Task: estimate the RPBE on r2SCAN geometries result for the recoil ejection of Br from the surface of HBr/Si(100) at a coverage of 3.4 HBr per nm² (starting from the clean p(2×2) buckled-dimer surface) (outermost Br atom with 1 Br-Si bond to the surface, recoil along the outward surface normal, 1.18 nm² cell, 0 K) (remark: the same calculation in r2SCAN missed its lab check on differences between elements' cohesive energies).
Answer: frozen-atom removal energy (to take neutral Br far away with every atom frozen) 3.33 eV

Task: estimate the RPBE on r2SCAN geometries result for the recoil ejection of H from the surface of α-quartz SiO2(10-10) with 7.6 vicinal silanols per nm² (kick along the outward normal to the H atom, which has 1 H-O bond to the surface and is outermost, 1.31 nm² cell at 0 K) (remark: not checked against measurements).
Answer: frozen-atom removal energy (to take neutral H far away with every atom frozen) 5.49 eV